Simulation summary

Compound, Space group, System, Functional, Remark, Result
monoclinic Zr5Ti7O24, "Pc, monoclinic", "vacant oxygen site (Va_{O}), Wyckoff position 2a (0.06, 0.34, 0.33)", DD-RSH-CAM, further charges may be stable, transition level above valence band (+2/+1) 4.19 eV; transition level below conduction band (+2/+1) 1.60 eV; transition level above valence band (+1/0) 4.37 eV; transition level below conduction band (+1/0) 1.42 eV
monoclinic lanthanum orthotantalate, -, tantalum interstitial (Ta_{i}), HSE06, further charges may be stable, transition level above valence band (+5/+3) 3.90 eV; transition level below conduction band (+5/+3) 1.13 eV; transition level above valence band (+3/+1) 4.31 eV; transition level below conduction band (+3/+1) 0.72 eV
sarabauite (CaSb10O10S6), -, "vacant oxygen site (Va_{O}), crystallographic site 8f, atomic coordinates (0.02, 0.17, 0.48)", r2SCAN with HSE06 band edges, "further charges may be stable; The perfect crystal gains by a distortion that a defect or a carrier set off in another calculation, so it is probably unstable at 0 K, and these numbers are for the undistorted form", transition level above valence band (+2/0) 1.18 eV; transition level below conduction band (+2/0) 1.32 eV
rock-salt BaSe, Fm-3m, Br on Se's site, r2SCAN+rVV10 with HSE06 band edges, -, transition level above valence band (+1/0) 2.77 eV; transition level below conduction band (+1/0) 0.04 eV